{"formula": "RhSc3S6", "sg": "R-3", "xc": "GGA-PBEsol", "calculated energy band gap [eV]": 0.55}
{"formula": "BiSbAlS4Cl", "sg": "Cm", "xc": "HSE06+D3(BJ)", "calculated energy band gap [eV]": 2.17}
{"formula": "rhombohedral HfZn3Ga3", "sg": "R-3m", "xc": "HSE", "calculated energy band gap [eV]": 0.00}
{"formula": "tetragonal Pb2ZnSeTe2", "sg": "I-4m2", "xc": "r²SCAN", "calculated energy band gap [eV]": 0.81}
{"formula": "berndtite (stannic sulfide)", "sg": "P-3m1", "case": "+3% shear deformation between [11-20] and [1-100]", "xc": "mTASK", "calculated energy band gap [eV]": 2.29, "expt.": "unstrained SnS2 (hexagonal, P-3m1): band gap 2.3 eV"}
{"formula": "hexagonal TaSnSe2", "sg": "P-6m2", "case": "-1.5% uniaxial deformation along [1-100]", "xc": "DFT-LDA", "calculated energy band gap [eV]": 0.00}
{"formula": "tetragonal TiSnS4", "sg": "I-4", "xc": "GGA-PBEsol", "calculated energy band gap [eV]": 0.88}
{"formula": "cubic WRu", "sg": "Pm-3m", "xc": "v2-sregTM", "calculated energy band gap [eV]": 0.00, "expt.": "WRu (phase not stated): band gap 0 eV (a metal, no gap)"}